DFT results

When a (110)-oriented surface of BaBi3 [Pm-3m, No. 221] is calculated with r2SCAN+rVV10, the work function is 3.78 eV.